Calculated properties

Calculations on CaSr3BaTe5 (space group Cm, no. 8) with MACE-MPA-0 (machine-learned potential) yield a volume of 38.1 Å³/atom.
With r2SCAN, we obtain for BiEu2Na3S6 (space group C2/m, no. 12) a volume of 23.8 Å³/atom.